At the rev-vdW-DF2//r2SCAN+rVV10 level, the reaction Si2H6(g) → Si2H5* + H* (dissociative adsorption) at two neighbouring rebonded atoms at a step's foot (bare Si and bare Si) on Si(001)-(2×1) with SB steps having rebonded edges and H passivation away from the reaction site (4.73 nm² surface cell) (remark: r2SCAN+rVV10 missed its lab check on barriers) shows an Ea from the adsorbed state of -0.06 eV, an energy of the transition state above the separated reactants of -0.52 eV, an energy barrier of the reverse step of 2.06 eV and an overall energy barrier (largest rise from any state to a later one) of 0.00 eV.

At the rev-vdW-DF2//r2SCAN+rVV10 level, the reaction Ru(tmm)(CO)3 → Ru(tmm)(CO)2* + CO (Ru(tmm)(CO)3 = tricarbonyl(trimethylenemethane)ruthenium) on amorphous SiO2 with 4.1 F per nm² (1.45 nm² cell) (remark: r2SCAN+rVV10 missed its lab check on barriers; a lower path may exist; one patch of a glass that a learned potential made; the slab has a lower form) shows an activation barrier relative to the adsorbed state of 2.07 eV and a saddle-point energy relative to the isolated reactants of 1.49 eV.